First-principles data

Tl(0001) on SiO2(0001) (quartz structure) by r²SCAN+rVV10 (remark: this method failed a lab check: a work of adhesion's change between two substrates) → interfacial cleavage energy 0.24 J m-2, work of adhesion (capped at twice the metal surface energy) 0.24 J m-2, equilibrium wetting angle θ_eq 120 deg
SrNb2O6(010)/SiC(110) [F-43m] interface by r²SCAN+rVV10 → work of separation (WoS) 1.88 J m-2, minimum interfacial distance 1.61 Å, interface dipole barrier -1.23 eV
Ba2Bi2O5(10-1)/CaCd2P2(0001) interface by r²SCAN+rVV10 → work of separation (WoS) 0.67 J m-2, minimum interfacial distance 2.31 Å, interface dipole barrier -1.79 eV
NiGe(101)/AgAuF4(112) interface by r²SCAN+rVV10 (remark: this method failed a lab check: work of separation) → work of separation (WoS) 2.16 J m-2
CaZn2As2(0001)/BeSe(110) interface by r²SCAN+rVV10 → work of separation (WoS) 0.44 J m-2, minimum interfacial distance 2.44 Å, interface dipole barrier -0.29 eV
NiS(11-20)/Te(10-10) interface by r²SCAN+rVV10 (remark: this method failed a lab check: work of separation) → work of separation (WoS) 0.46 J m-2
Ca3GeO(100)/Ag2GeO3(001) interface by r²SCAN+rVV10 → work of separation (WoS) 3.45 J m-2, minimum interfacial distance 2.18 Å, interface dipole barrier -3.45 eV
BaSi2O5(100)/La2Pd2O5(111) interface by r²SCAN+rVV10 → work of separation (WoS) 1.14 J m-2, minimum interfacial distance 2.08 Å, interface dipole barrier -2.07 eV
P63/mmc AuSn(10-10) on P-6m2 TaN(10-10) by r²SCAN+rVV10 → work of separation (WoS) 1.01 J m-2, minimum interfacial distance 2.23 Å, contact potential difference -1.06 eV
YGe3(001)/Ge(111) interface by r²SCAN+rVV10 (remark: this method failed a lab check: work of separation) → work of separation (WoS) 2.09 J m-2
Bi(0001) coating on Sr2TiO4(001) by r²SCAN+rVV10 (remark: this method failed a lab check: a work of adhesion's change between two substrates) → interfacial cleavage energy 0.36 J m-2, work of adhesion (capped at twice the metal surface energy) 0.36 J m-2, equilibrium wetting angle θ_eq 81 deg
Au(001) coating on LaAlO3(10−10) by r²SCAN+rVV10 (remark: this method failed a lab check: a work of adhesion's change between two substrates) → interfacial cleavage energy 0.86 J m-2, work of adhesion (capped at twice the metal surface energy) 0.86 J m-2, equilibrium wetting angle θ_eq 113 deg
tetragonal ZrO2(100)/ZnSnF6(01-12) interface by r²SCAN+rVV10 → work of separation (WoS) 0.51 J m-2, minimum interfacial distance 2.24 Å, interface dipole barrier -0.50 eV
MgGeAs2(110)/Ge(110) interface by r²SCAN+rVV10 → interfacial separation energy per unit area 1.92 J m-2, minimum distance across the interface 2.42 Å, interface dipole potential step -0.37 eV
Gd3GaO6(110)/GaSb(110) interface by r²SCAN+rVV10 → work of separation (WoS) 0.51 J m-2, minimum interfacial distance 1.94 Å, interface dipole barrier -1.04 eV
Rh(111)/PtCoO2(0001) interface by r²SCAN+rVV10 → work of separation (WoS) 5.85 J m-2, minimum interfacial distance 2.72 Å, contact potential difference -0.18 eV